First-principles data

[r²SCAN] AlGaP₂ (R3m): mass density = 3.234 g/cc, ⟨d_NN⟩ = 2.365 Å, lattice parameter a = 3.862 Å, lattice parameter c = 18.92 Å, shortest Ga–X distance (X any atom) = 2.366 Å
[r²SCAN] BiAg₃S₄ (I4̄2m): mass density = 5.500 g/cc, ⟨d_NN⟩ = 2.524 Å, lattice parameter a = 5.842 Å, lattice parameter c = 11.69 Å, ⟨d⟩ from the S site to its 4 NNs = 2.530 Å
[r²SCAN] Pd2Si (R-3m): mass density = 8.999 g/cc, ⟨d_NN⟩ = 2.446 Å, lattice parameter a = 4.020 Å, lattice parameter c = 19.06 Å, shortest Pd–X distance (X any atom) = 2.433 Å; vs measured: Pd2Si (Fe2P type, P-62m): density = 9.589 g/cm³ (X-ray density)
[r²SCAN] Hg4AsP7 (P1): mass density = 6.425 g/cc, ⟨d_NN⟩ = 2.300 Å, lattice parameter a = 5.194 Å, b lattice parameter = 5.496 Å, lattice parameter c = 9.905 Å, average distance from P to its 2 nearest neighbors = 2.213 Å